Calculated properties

compound & system & theory & remark & result \\
\hline
Si(111), with one H on each top Si atom & etch step (*Si)GeH3 + HF(g) + H2O(g) → *SiH + GeH3F(g) + H2O(g) (HF breaking the last Ge-Si back bond, with H2O as the proton's relay), 1.15 nm² cell & r2SCAN+rVV10 & the saddle covers only part of the step & zero-point correction to the activation barrier (from the adsorbed state) 0.02 eV; zero-point correction to the transition-state energy (relative to the separated reactants) 0.15 eV \\
alpha-cristobalite SiO$_2$ (101) surface, single silanol coverage 4.9 /nm² & reaction O-H* + MgCp2 → O-Mg(C5H5)* + CpH (first ligand exchange), lateral cell area of 1.63 nm² & r2SCAN+rVV10 & - & zero-point correction to the activation barrier (from the adsorbed state) -0.11 eV; zero-point correction to the transition-state energy (relative to the separated reactants) -0.12 eV; zero-point correction to the adsorption energy before reaction -0.01 eV; zero-point correction to the reaction energy (from the separated reactants to the separated products) -0.03 eV \\